crystal & system & theory & remark & energy change from the stoichiometric interface (relative to F2 at 0 K, uncorrected) [eV per F added] \\
\hline
a shorted capacitor of polar (Pca21) Hf0.5Zr0.5O2 (001) between Si-ended CoSi2(001) electrodes & 8 cation planes thick, ordered alloy, fluorite-type CoSi2 strained to fit the film, abrupt single-domain model, polarization counted from cubic fluorite, with 1/2 F added for each outermost cation at its top interface, polarized away from the top interface & r²SCAN+rVV10 & not checked against measurements; the electrode is strained by up to 5.1%; an electrode reconstructed; includes any change in the interface's reconstruction & -4.48 \\